- Hg₃In₂Se₆ (space group R3): r2SCAN+rVV10 shear modulus 13 GPa, Young's modulus 34 GPa
- Sc2TeS2 (space group Immm): DFT (r2SCAN) shear modulus 33 GPa, Young's modulus 83 GPa
- SO₃ (space group P2₁/c): r2SCAN+rVV10 shear modulus 11 GPa, Young's modulus 28 GPa
- Sr₂Sb₂O₇ weberite: r2SCAN+U shear modulus 89 GPa, Young's modulus 222 GPa